Simulation summary

We ran a mean-field microkinetic model on RPBE//rev-vdW-DF2 (worse than guessing on published processes) on thermal atomic layer deposition of Cu on Cu(111) using [CuI]3 and Si2H6 (doses: 10 Pa for 2 s then 100 Pa for 10 s, with 5 s purges) (remark: this model missed its lab check; growth may be false or begin too cold, as the functionals may put it too far downhill; self-limited growth, with solid Cu15Si4 favoured) and found that its net number of Cu atoms deposited per unit area per cycle at 300 °C is 2.0 atoms/nm².